First-principles data

Q: What does DD-PBE0 give for self-trapped holes (a peroxide at charge +2) in amorphous In-Zn oxide (In:Zn = 5:1) (remark: a learned potential made the glass; not checked against measurements, and a related check on crystals missed)?
A: The standard deviation of the (+2/0) charge transition level across sites at the top of the valence band is 0.26 eV and the std. dev. over VBM sites of the (+2/0) CTL above the VBM is 0.28 eV.